First-principles data

HfSi3O8 (Cmmm)
functional: PBE
ρ: 5.882 g/cc
⟨d_NN⟩: 1.825 Å
lattice parameter a: 6.083 Å
b: 6.333 Å
length of lattice vector c: 5.727 Å
mean distance between the silicon site and the 6 closest atoms: 1.832 Å